When an O atom (bonded to 1 In and 2 Ga; 2.73 Å from the defect) at interstitial H (charge -1; as a hydroxyl; nearest metals In at 2.6 Å, Zn at 2.6 Å, Ga at 3.0 Å, Ga at 3.0 Å and Ga at 3.1 Å) in low-density a-InGaZnO₄ (ρ = 5.24 g/cm³) is calculated with r2SCAN meta-GGA (remark: not checked against measurements; a learned potential made the glass; metals trap two of the electrons, and in HSE06 such forms are almost never as stable as charge +1; without the cell's charged background, about 0.2 eV higher per unit of positive charge; with the core hole its sign may differ), the O 1s BE shift (initial state only) vs. mean O BE of the defect-free film is -0.08 eV and the initial-state oxygen 1s core-electron binding energy minus that of the same atom without the defect is -0.05 eV.